We ran r2SCAN meta-GGA on the (In_Zn–Cl_Se) defect complex in ZnSe (charge 0) and found that its Bader effective charge of an individual Zn atom at a distance of 2.4 Å from the defect center is 0.70 e, its ⟨q_Bader⟩ over 2 Zn atoms at 3.0 Å from the defect centre is 0.86 e, its Bader effective charge of an individual Se atom at a distance of 3.4 Å from the defect center is -0.81 e, its ⟨q_Bader⟩ over 2 Se atoms at 3.9 Å from the defect centre is -0.82 e, its ⟨q_Bader⟩ over 2 Se atoms at 4.0 Å from the defect centre is -0.81 e and its Bader effective charge of an individual Se atom at a distance of 4.1 Å from the defect center is -0.80 e.
When a Ga atom (bonded to 4 O at 1.80 to 1.88 Å) (the higher in coupling of 2 such) in amorphous Ga-Zn-O with Ga:Zn = 1:1 (defect-free, quenched sample 6) is calculated with r2SCAN with semicore states (remark: such values missed their lab check; a learned potential made the glass; the sign means little, as η is near 1), the quadrupole interaction constant C_Q of the ⁷¹Ga nucleus is -11.6 MHz.
We ran r2SCAN meta-GGA on interstitial O near the a-HfO2/a-In3GaZn2O8 interface (4.3 Å into the amorphous In3GaZn2O8 from interface 2, bonded to 1 In + 2 O at charge +2, bonded to 3 In + 1 Zn at charge -2) (remark: one site in one model; includes a wider rearrangement of the stack; not converged with the cell's size; the same calculation in HSE06 missed its lab check) and found that its U_eff (q = -1) is -0.32 eV.
We ran HSE06 on r2SCAN geometries on an H atom (neighbours In at 1.79 Å (which has 5 O); nearest O at 2.86 and 2.91 Å) at interstitial H (charge -1; as H on metal; nearest metals In at 1.8 Å, Zn at 2.6 Å, In at 3.1 Å, Zn at 3.1 Å and Zn at 3.1 Å) in amorphous In-Zn-O with In:Zn = 1:1 (remark: such values missed their lab check, which had only other elements; a learned potential made the glass; usually not the lowest form at this charge) and found that its C_Q(²H) is 0.051 MHz and its asymmetry parameter of the nuclear quadrupole interaction is 0.03.